Calculated properties

Ba2AlSn2 (Ibam, No. 72) / r²SCAN / Ba 5d PDOS at EF (states/eV/Ba atom): 0.32 / Al 3p PDOS at EF (states/eV/Al atom): 0.043 / Sn 5s PDOS at EF (states/eV/Sn atom): 0.012 / Sn 5p PDOS at EF (states/eV/Sn atom): 0.86
MgMn2RuC (P4/mmm, No. 123) / r²SCAN / Mn 3d PDOS at EF (states/eV/Mn atom): 0.30 / Ru 4d PDOS at EF (states/eV/Ru atom): 0.57 / C 2p PDOS at EF (states/eV/C atom): 0.11
BaPd2Sn2 (P21/m, No. 11) / r²SCAN / Ba 5d PDOS at EF (states/eV/Ba atom): 0.48 / Pd 4d PDOS at EF (states/eV/Pd atom): 0.24 / Sn 5s PDOS at EF (states/eV/Sn atom): 0.054 / Sn 5p PDOS at EF (states/eV/Sn atom): 0.62
Li4Ag4Al (I4/mmm, No. 139) / r²SCAN / Ag 4d PDOS at EF (states/eV/Ag atom): 0.041 / Al 3p PDOS at EF (states/eV/Al atom): 0.67
Sc8Sn2Te (C2/m, No. 12) / r²SCAN / Sc 3d PDOS at EF (states/eV/Sc atom): 0.75 / Sn 5s PDOS at EF (states/eV/Sn atom): 0.010 / Sn 5p PDOS at EF (states/eV/Sn atom): 0.13 / Te 5s PDOS at EF (states/eV/Te atom): 0.005 / Te 5p PDOS at EF (states/eV/Te atom): 0.074
Pd3Cu6Au (P21/m) / r²SCAN / Pd 4d PDOS at EF (states/eV/Pd atom): 0.30 / Cu 3d PDOS at EF (states/eV/Cu atom): 0.12 / Au 5d PDOS at EF (states/eV/Au atom): 0.053
Sc2Pd2Ge3 (Cmcm, No. 63) / r²SCAN / Sc 3d PDOS at EF (states/eV/Sc atom): 0.78 / Pd 4d PDOS at EF (states/eV/Pd atom): 0.37 / Ge 4s PDOS at EF (states/eV/Ge atom): 0.017 / Ge 4p PDOS at EF (states/eV/Ge atom): 0.34
TiZn3 (P63/mmc, No. 194) / r²SCAN / Ti 3d PDOS at EF (states/eV/Ti atom): 1.38 / Zn 3d PDOS at EF (states/eV/Zn atom): 0.014
PbLa3I3 (I4132) / r²SCAN+rVV10 / Pb 6s PDOS at EF (states/eV/Pb atom): 0.00 / Pb 6p PDOS at EF (states/eV/Pb atom): 0.074 / La 5d PDOS at EF (states/eV/La atom): 0.82 / La 4f PDOS at EF (states/eV/La atom): 0.13 / I 5p PDOS at EF (states/eV/I atom): 0.035
Mg2IrZn (Pmmn, No. 59) / r²SCAN / Ir 5d PDOS at EF (states/eV/Ir atom): 0.50 / Zn 3d PDOS at EF (states/eV/Zn atom): 0.007
Zr6PdTe2 (P-62m, No. 189) / r²SCAN / Zr 4d PDOS at EF (states/eV/Zr atom): 0.64 / Pd 4d PDOS at EF (states/eV/Pd atom): 0.17 / Te 5s PDOS at EF (states/eV/Te atom): 0.007 / Te 5p PDOS at EF (states/eV/Te atom): 0.044
BaPd4BiAs2 (P4/mmm, No. 123) / r²SCAN / Ba 5d PDOS at EF (states/eV/Ba atom): 0.33 / Pd 4d PDOS at EF (states/eV/Pd atom): 0.42 / Bi 6s PDOS at EF (states/eV/Bi atom): 0.046 / Bi 6p PDOS at EF (states/eV/Bi atom): 0.52 / As 4s PDOS at EF (states/eV/As atom): 0.023 / As 4p PDOS at EF (states/eV/As atom): 0.67
CaAgAu2Zn2 (P-3m1) / r²SCAN / Ca 3d PDOS at EF (states/eV/Ca atom): 0.34 / Ag 4d PDOS at EF (states/eV/Ag atom): 0.037 / Au 5d PDOS at EF (states/eV/Au atom): 0.049 / Zn 3d PDOS at EF (states/eV/Zn atom): 0.005
Mn3Pd12Pt (P4/mmm, No. 123) / r²SCAN / Mn 3d PDOS at EF (states/eV/Mn atom): 0.16 / Pd 4d PDOS at EF (states/eV/Pd atom): 0.87 / Pt 5d PDOS at EF (states/eV/Pt atom): 1.35
Sc3Ni6Ge2 (Im-3m, No. 229) / r²SCAN / Sc 3d PDOS at EF (states/eV/Sc atom): 0.49 / Ni 3d PDOS at EF (states/eV/Ni atom): 0.44 / Ge 4s PDOS at EF (states/eV/Ge atom): 0.014 / Ge 4p PDOS at EF (states/eV/Ge atom): 0.50
YPt5 (P6/mmm, No. 191) / r²SCAN / Y 4d PDOS at EF (states/eV/Y atom): 0.24 / Pt 5d PDOS at EF (states/eV/Pt atom): 0.62
Y3ZnAl3Si2 (P-62m, No. 189) / r²SCAN / Y 4d PDOS at EF (states/eV/Y atom): 0.64 / Zn 3d PDOS at EF (states/eV/Zn atom): 0.023 / Al 3p PDOS at EF (states/eV/Al atom): 0.22 / Si 3p PDOS at EF (states/eV/Si atom): 0.23
BiFePtO6 (P-31c, No. 163) / r²SCAN+U / Bi 6s PDOS at EF (states/eV/Bi atom): 0.010 / Bi 6p PDOS at EF (states/eV/Bi atom): 0.003 / Fe 3d PDOS at EF (states/eV/Fe atom): 0.025 / Pt 5d PDOS at EF (states/eV/Pt atom): 0.17 / O 2p PDOS at EF (states/eV/O atom): 0.071
La12Co5Ni (C2/m, No. 12) / r²SCAN+rVV10 / La 5d PDOS at EF (states/eV/La atom): 0.99 / La 4f PDOS at EF (states/eV/La atom): 0.087 / Co 3d PDOS at EF (states/eV/Co atom): 0.26 / Ni 3d PDOS at EF (states/eV/Ni atom): 0.10
Mg2CuAgBi2 (Pm, No. 6) / r²SCAN / Cu 3d PDOS at EF (states/eV/Cu atom): 0.060 / Ag 4d PDOS at EF (states/eV/Ag atom): 0.034 / Bi 6s PDOS at EF (states/eV/Bi atom): 0.013 / Bi 6p PDOS at EF (states/eV/Bi atom): 0.22
Hf3Al3N (Fd-3m, No. 227) / r²SCAN / Hf 5d PDOS at EF (states/eV/Hf atom): 0.63 / Al 3p PDOS at EF (states/eV/Al atom): 0.19 / N 2p PDOS at EF (states/eV/N atom): 0.12
YPdPt4 (P-6m2, No. 187) / r²SCAN / Y 4d PDOS at EF (states/eV/Y atom): 0.22 / Pd 4d PDOS at EF (states/eV/Pd atom): 0.46 / Pt 5d PDOS at EF (states/eV/Pt atom): 0.69
SnRuSe (P21/c, No. 14) / r²SCAN / Sn 5s PDOS at EF (states/eV/Sn atom): 0.031 / Sn 5p PDOS at EF (states/eV/Sn atom): 0.46 / Ru 4d PDOS at EF (states/eV/Ru atom): 1.04 / Se 4p PDOS at EF (states/eV/Se atom): 0.42
LaYAl2 (Imm2) / r²SCAN / La 5d PDOS at EF (states/eV/La atom): 0.54 / La 4f PDOS at EF (states/eV/La atom): 0.067 / Y 4d PDOS at EF (states/eV/Y atom): 0.52 / Al 3p PDOS at EF (states/eV/Al atom): 0.27